crystal, space group, system, method, electron affinity [eV]
Ga2SeS, -, "neutral Se vacancy in a sheet, 48-atom cell", AM05, 3.67
tetragonal zircon BiVO4, I41/amd, "(110) surface plane, thickness t = 7.8 Å", HSE06, 4.98
Cs2SnF6, P-3m1, "(11-20) surface plane, thickness t = 12.6 Å", HSE06@PBE, 2.25
MgSnBi2, R3m, "(11-20) surface, 9.7 Å film", revPBE, 4.04